Calculated properties

compound; symmetry; system; method; remark; result
HfTiNbSn; -; (110)-cut slab, approximately 12 Å thick, with In on the outermost Sn sites; GGA-PBEsol; -; density of states within about 0.2 eV of the Fermi level 1.068 states/eV per atom
PbSnSSe; P2/m, monoclinic; Bi-for-Pb substitution (next to 4 S and 2 Se), sublattice concentration 1/8; GGA-PBEsol; doubtful; substitution energy 0.73 eV
SrNiF6; R-3m, rhombohedral; -; r²SCAN; -; formation energy -2.75 eV per atom
InBP2; P3m1; (11-20) surface, 3.6 Å film; PBEsol+D3; -; electron affinity 4.15 eV
Ag2GaAl6; C2/m, monoclinic; neutral Ga-on-Al antisite defect (next to 4 Ag, 7 Al and 1 Ga), 27-site supercell, all Δμ = 0 relative to the elemental phases; GGA-PBEsol; -; formation energy -0.01 eV
CoPtNi2; I4/mmm, tetragonal; (100) slab, 5.4 Å thick film; optB88-vdW; doubtful: it includes the strain energy of another functional's geometry; surface energy 2.51 J/m²
ZrPd6Ga; P4/mmm, tetragonal; neutral Pd-on-Ga antisite defect, 32-atom supercell; GGA-PBEsol; -; density of states within about 0.4 eV of the Fermi level 0.642 states/eV per atom
Ta3V2Mo3; Immm, orthorhombic; (010) slab, 6.7 Å thick film; HSE; doubtful: it includes the strain energy of another functional's geometry; surface energy 3.00 J/m²